Simulation summary

MACE-MPA-0 (machine-learned potential) gives Ba3CaRh2O8 (space group P-3m1) a V/N of 17.4 Å^3/atom. GGA-PBEsol gives Ca2AlCrF10 (space group No. 2) (at 6 GPa) a largest on-site spin moment of 2.692 Bohr magnetons. r²SCAN+D3(BJ) predicts that Cd2SnO4 (space group No. 70) has a hole effective mass (harmonic mean over directions) of 2.762 m_e. r²SCAN predicts that TiV3C3 (space group No. 160) (biaxial ε_∥ = -1.5%, (0001) plane) has a near-Fermi-level density of states (DOS, window half-width ≈ 0.2 eV) of 0.653 states/eV per atom, a strain energy per atom of 6.201 meV atom⁻¹ and a mean biaxial stress (tension positive) of -6.832 GPa. GGA-PBEsol predicts that Be3Zn3S4Te2 (space group No. 156) (remark: without LO-TO splitting) has a highest optical phonon frequency at Γ of 619 cm^-1. GGA-PBEsol predicts that Hf4CrFe3 (space group No. 123) has a calculated band gap E_g of 0.00 eV. HSE12 gives Cs2FeBrF6 (space group No. 139) a largest on-site spin moment of 4.362 Bohr magnetons. optB88-vdW gives As8Te3 (space group No. 166) (biaxial ε_∥ = -1.5%, (0001) plane) a near-Fermi-level density of states (DOS, window half-width ≈ 0.4 eV) of 0.200 states/eV per atom. GGA-PBEsol predicts that HfGeN2O (space group Cc) (-0.5% biaxial strain in the (001) plane) has an electron effective mass m* of 0.63 m_e. r²SCAN+rVV10 predicts that a freestanding sheet of CdPb5O6 (lattice fixed to that of CdSn5O6) (remark: doubtful) has an ionisation energy of 4.77 eV. HSE gives ZrMnZn3Hg (space group No. 160) (uniaxial strain ε = +1.6% along [0001]) a magnetic moment per atom of 0.32 μB/atom. PET-OMat-S (machine-learned potential) predicts that ZrCo5 (space group No. 216) has a bulk modulus K of 159 GPa.